Simulation summary

monoclinic FePSe [P21/c], (001) slab, 10.6 Å film by HSE => conduction band minimum below the vacuum level 4.62 eV
orthorhombic CdZn4Se4Te [Imm2], (010) slab, 8.2 Å film by LDA => conduction band minimum below the vacuum level 4.11 eV
orthorhombic SnSeTe [Pnma], (010) slab, 6.0 Å film by rev-vdW-DF2 => conduction band minimum below the vacuum level 4.76 eV
CuGePS [R3m], (11-20) surface, 7.5 Å film by HSE => conduction band minimum below the vacuum level 4.54 eV
monoclinic LiTlZnSe2 [C2/m], (010) slab, 8.3 Å film by HSE => conduction band minimum below the vacuum level 2.71 eV
orthorhombic AgAlS2 (silver thioaluminate) [Pna21], (010) slab, 15.7 Å film by HISS => conduction band minimum below the vacuum level 3.46 eV
La2ZnIrO6 [P21/c], (010) surface, 11.5 Å film by r²SCAN => conduction band minimum below the vacuum level 4.54 eV
monoclinic SrSeO3 (strontium selenite) [P21/m], (100) slab, 16.9 Å film by HSE12 => conduction band minimum below the vacuum level 0.70 eV
cubic Ba2SrSeO6 [Fm-3m], (110) slab, 8.8 Å film by BLYP => conduction band minimum below the vacuum level 2.25 eV
monoclinic Bi4SeTe5 [C2/m], (010) slab, 8.7 Å film by LDA => conduction band minimum below the vacuum level 4.87 eV
Cs2MgBr4 [I4/mmm], (100) surface, 8.0 Å film by HSE => conduction band minimum below the vacuum level 1.77 eV
InGaN2, (100) film, about 8 Å thick ({11-20} on the underlying hexagonal axes), with Sc for the outermost In by LDA => conduction band minimum below the vacuum level 3.54 eV